Simulation summary

Formula	Space group	System	Functional	Remark	Isotropic hyperfine parameter a for ²⁷Al [MHz]	²⁷Al dipolar hyperfine coupling b (A_∥ = a_iso + 2b) [MHz]
corundum (aluminium oxide)	-	oxygen self-interstitial (O(i)), charge -1, spin 1/2, about C2 symmetry, nucleus: Al with 6 O at 1.86 to 1.99 Å, 2.78 Å from the atom with the most spin, mean of 2 alike	HSE06 hybrid DFT	this charge is never the stable one; the isotropic part lacks core polarization	-0.59	0.54
wurtzite aluminum nitride	P6_3mc, No. 186	oxygen interstitial defect (O(i)), charge -1, spin 1/2, about Cs symmetry, nucleus: Al with 4 N at 1.91 to 1.96 Å and 1 O at 1.95 Å, 1.91 Å from the atom with the most spin, mean of 2 alike	HSE06 hybrid DFT	this charge is never the stable one; the isotropic part lacks core polarization	-11.8	2.37